Computed values

non-crystalline SiO2 carrying 4.1 OH per nm² of surface, C atom (in C2H6HfO2; bonded to 3 H and O; 3.2 Å above the adsorbate-free surface's top heavy atom) of the adsorbed product of the step O-H* + O-Hf(OMe)3* → (O)2Hf(OMe)2* + MeOH (earlier: Hf(OMe)4 monomer binds at O-H and loses OMe as MeOH), 0.69 nm⁻² coverage | HSE06 ΔSCF on r2SCAN+rVV10 geometries (remark: not checked against measurements; one small patch, and a learned potential made the glass; the surface is metastable, as it has a lower form; the product may have lower forms) | core-level C 1s binding-energy shift (relative to C bonded to 3 H and O in gaseous Hf(OMe)4): 0.35 eV